| compound | symmetry | functional | result |
|---|---|---|---|
| Zr8Mn | I4/mmm | DFT (r2SCAN) | magnetisation μ0M 0.21 T; Fermi-level spin polarization -4 % |
| Ra2CrH6 | Fm-3m | DFT (r2SCAN) | magnetisation μ0M 0.25 T; Fermi-level spin polarization -39 % |
| CoTi4(PO4)6 | R-3 | r2SCAN+U | magnetisation μ0M 0.080 T |
| CaVF6 | P-1 | r2SCAN+U | magnetisation μ0M 0.097 T |
| LaYAlGe | Amm2 | DFT (r2SCAN) | magnetisation μ0M 0.067 T; Fermi-level spin polarization 19 % |
| Rb4AgPu3O12 | I4/m | r2SCAN+U | magnetisation μ0M 0.11 T |
| CrRhSbO6 | P42nm | r2SCAN+U | magnetisation μ0M 0.24 T |
| EuCd2I6 | R-3m | r2SCAN+rVV10 | magnetisation μ0M 0.24 T |
| LaMn2C2 | I4/mmm | DFT (r2SCAN) | magnetisation μ0M 0.57 T; Fermi-level spin polarization -39 % |
| Sc12Co6Cu | Im-3 | DFT (r2SCAN) | magnetisation μ0M 0.036 T; Fermi-level spin polarization 28 % |
| TiTaMnCo | F-43m | DFT (r2SCAN) | magnetisation μ0M 0.23 T; Fermi-level spin polarization 68 % |
| Fr2CuAmCl6 | Fm-3m | r2SCAN+rVV10 | magnetisation μ0M 0.24 T; Fermi-level spin polarization 100 % |
| VCo4Ni2 | P1 | DFT (r2SCAN) | magnetisation μ0M 0.90 T; Fermi-level spin polarization -53 % |
| Mn12Rh4N | P2/m | DFT (r2SCAN) | magnetisation μ0M 0.88 T; Fermi-level spin polarization 5 % |
| CsLiRuF6 | P312 | DFT (r2SCAN) | magnetisation μ0M 0.15 T |
| Ni2Au | Fd-3m | DFT (r2SCAN) | magnetisation μ0M 0.32 T; Fermi-level spin polarization -58 % |
| ZrTi2Co3 | P4/mmm | DFT (r2SCAN) | magnetisation μ0M 0.38 T; Fermi-level spin polarization 62 % |
| Ba2RhIr3Sb4 | P-4m2 | DFT (r2SCAN) | magnetisation μ0M 0.035 T; Fermi-level spin polarization 5 % |
| RbAgNpBr6 | P-31c | r2SCAN+U | magnetisation μ0M 0.099 T |
| EuY2Si3O10 | P-1 | DFT (r2SCAN) | magnetisation μ0M 0.40 T |
| Rh2NiGa | P4/mmm | DFT (r2SCAN) | magnetisation μ0M 0.42 T; Fermi-level spin polarization -50 % |
| V6WMo3 | P21/m | DFT (r2SCAN) | magnetisation μ0M 0.097 T; Fermi-level spin polarization -23 % |
| VW2Ir9 | P4/mmm | DFT (r2SCAN) | magnetisation μ0M 0.058 T; Fermi-level spin polarization 31 % |
| Ir2NiSi | I4/mcm | DFT (r2SCAN) | magnetisation μ0M 0.12 T; Fermi-level spin polarization -16 % |